Task: estimate the r²SCAN+rVV10 result for a surface O atom (bonded to 2 Hf, and to Zn of the adsorbate; 0.7 Å below the adsorbate-free surface's top heavy atom) beside the adsorbed product of the step O-ZnEt* + H2O → O-Zn(OH)* + C2H6 (earlier: ZnEt2 binds at O-H and loses Et as C2H6) on hydroxylated monoclinic HfO2(-111), with 2.3 terminal OH and 2.3 bridging OH per nm² (coverage 0.76 per nm²) (remark: the product may have lower forms).
Answer: shortest O–Hf bond length 1.99 Å, largest bond length d(O–Hf) 2.15 Å and O–Zn bond length to the adsorbate 1.90 Å